crystal & case & theory & remark & average Bader charge on the cations of cation plane 1, counting from the surface of higher vacuum energy [e] & average Bader charge on the cations of cation plane 2, counting from the surface of higher vacuum energy [e] & average Bader charge on the cations of cation plane 3, counting from the surface of higher vacuum energy [e] & average Bader charge on the cations of cation plane 4, counting from the surface of higher vacuum energy [e] & average Bader charge on the cations of cation plane 5, counting from the surface of higher vacuum energy [e] & average Bader charge on the cations of cation plane 6, counting from the surface of higher vacuum energy [e] \\
\hline
unsupported 8-cation-layer Hf$_{0.5}$Zr$_{0.5}$O$_2$ (011) slab cleaved from the monoclinic P21/c phase & Hf and Zr in alternate planes, with 1 HF taken up on each face per 38 Å² cell & r2SCAN+rVV10 & not checked against measurements; sensitive to the arrangement of H & 2.66 & 2.66 & 2.66 & 2.66 & 2.66 & 2.66 \\